First-principles data

Task: estimate the HSE06 result for a Fe atom occupying a Ni lattice site (FeNi) in Ni2Zn3Ge (space group #227) (1/8 substitution) (remark: doubtful).
Answer: M_tot per cell 2.683 μ_B

Task: estimate the r²SCAN result for Au substituting for Pt in RhPt2ZnO6 (space group Cmmm) (1 in 6) (remark: doubtful: the k-mesh, or the interpolation on it, may be too coarse).
Answer: M_tot per cell 0.368 μ_B and largest local spin magnetic moment μ_spin 0.172 μ_B

Task: estimate the PBEsol result for a Zn atom occupying an Al lattice site (ZnAl) in alpha-cristobalite aluminum orthophosphate (1/4 substitution).
Answer: M_tot per cell 1 μ_B and largest local spin magnetic moment μ_spin 0.117 μ_B

Task: estimate the r²SCAN result for a Ti atom occupying an Al lattice site (TiAl) (site 2 of 2) in calcium monoaluminate (space group #11) (1/16 substitution).
Answer: M_tot per cell 1 μ_B and largest local spin magnetic moment μ_spin 0.688 μ_B

Task: estimate the WC result for a Sb atom occupying a Ru lattice site (SbRu) in RuAl2 (space group #139) (1/9 substitution) (remark: doubtful: the moment doesn't fit the electron count, so bands are partly filled on this k-mesh).
Answer: M_tot per cell 0.882 μ_B and largest local spin magnetic moment μ_spin 0.161 μ_B

Task: estimate the r²SCAN result for Fe substituting for Pt in PtAg3 (space group Pm-3m) (1 in 8).
Answer: M_tot per cell 3.216 μ_B and largest local spin magnetic moment μ_spin 3.353 μ_B

Task: estimate the rVV10 result for a Bi atom occupying a Te lattice site (BiTe) in WMoSe3Te (space group #164) (1/8 substitution) (remark: doubtful: the moment doesn't fit the electron count, so bands are partly filled on this k-mesh).
Answer: M_tot per cell 0.621 μ_B and largest local spin magnetic moment μ_spin 0.069 μ_B

Task: estimate the vdW-DF result for a neutral Ga vacancy defect (VGa) (site 3 of 3) in ordered Ga0.75Al0.25N (space group #160) (32-atom supercell).
Answer: M_tot per cell 3 μ_B and largest local spin magnetic moment μ_spin 0.748 μ_B

Q: What does PBEsol give for a B atom occupying a Ge lattice site (BGe) in zirconium orthogermanate (space group #88) (1/8 substitution)?
A: The M_tot per cell is 1 μ_B and the largest local spin magnetic moment μ_spin is 0.148 μ_B.

Q: What does PBEsol give for a Cr atom occupying a Ti lattice site (CrTi) in LiNbO3-type zinc metatitanate (space group #161) (1/8 substitution)?
A: The M_tot per cell is 2 μ_B and the largest local spin magnetic moment μ_spin is 1.681 μ_B.

Task: estimate the SCAN result for a Hf atom occupying a Ta lattice site (HfTa) (site 1 of 2) in Bi4Ta2O11 (space group #2) (1/4 substitution).
Answer: M_tot per cell 1 μ_B and largest local spin magnetic moment μ_spin 0.164 μ_B

Q: What does r²SCAN give for Sc substituting for Ni in NiTa2O6 (space group P42/mnm) (1 in 4)?
A: The M_tot per cell is 5 μ_B and the largest local spin magnetic moment μ_spin is 1.534 μ_B.

Task: estimate the PBEsol result for Bi substituting for Sn in SnGaF5 (space group C2/c) (25% Bi).
Answer: M_tot per cell 1 μ_B and largest local spin magnetic moment μ_spin 0.174 μ_B

Q: What does PBEsol give for a neutral Rh-on-Ru antisite defect (RhRu) in RuRhCo (space group #156) (27-atom supercell) (remark: doubtful)?
A: The M_tot per cell is 14.2 μ_B.

Q: What does LDA give for neutral interstitial K (K_i) in K2SrSnBr6 (space group #146) (30-atom supercell)?
A: The M_tot per cell is 0.999 μ_B and the largest local spin magnetic moment μ_spin is 0.440 μ_B.

Task: estimate the PBEsol result for neutral interstitial Al (Al_i) in CaAl2S2Se2 (space group #66) (56-atom supercell).
Answer: M_tot per cell 1 μ_B and largest local spin magnetic moment μ_spin 0.294 μ_B

Q: What does TM give for a Be atom occupying a Pt lattice site (BePt) in half-Heusler TiPtGe (space group #216) (1/8 substitution) (remark: doubtful: the moment doesn't fit the electron count, so bands are partly filled on this k-mesh)?
A: The M_tot per cell is 1.474 μ_B and the largest local spin magnetic moment μ_spin is 0.200 μ_B.

Q: What does r²SCAN+rVV10 give for a Se atom occupying a Cl lattice site (SeCl) (site 2 of 4) in ordered Ga0.5Al0.5Cl2 (space group #14) (1/16 substitution)?
A: The M_tot per cell is 1 μ_B and the largest local spin magnetic moment μ_spin is 0.285 μ_B.

Task: estimate the r²SCAN result for a neutral Na vacancy in NaCrSe2 (space group P-3m1) (36-atom cell).
Answer: M_tot per cell 26.05 μ_B and largest local spin magnetic moment μ_spin 3.087 μ_B

Q: What does r²SCAN give for Pb substituting for In (site 1 of 4) in In4Al3As6Sb (space group Cm) (1 in 12) (remark: doubtful)?
A: The M_tot per cell is 0.250 μ_B and the largest local spin magnetic moment μ_spin is 0.035 μ_B.

Q: What does r²SCAN+rVV10 give for Mg substituting for Ni in rhombohedral La2MnNiO6 (space group R-3) (1 in 4)?
A: The M_tot per cell is 18 μ_B and the largest local spin magnetic moment μ_spin is 2.761 μ_B.

Task: estimate the AK13 result for a neutral Cd vacancy defect (VCd) in Mg2CdZnSe4 (space group #156) (32-atom supercell) (remark: doubtful: the moment doesn't fit the electron count, so bands are partly filled on this k-mesh).
Answer: M_tot per cell 1.553 μ_B and largest local spin magnetic moment μ_spin 0.262 μ_B

Q: What does MS1 give for Hf substituting for Ta in wolframite-type ScTaO4 (space group P2/c) (1 in 4)?
A: The M_tot per cell is 0.999 μ_B and the largest local spin magnetic moment μ_spin is 0.187 μ_B.

Q: What does r²SCAN give for a neutral Hg vacancy in KNaHg2Br6 (space group R-3) (40-atom cell)?
A: The M_tot per cell is 2 μ_B and the largest local spin magnetic moment μ_spin is 0.139 μ_B.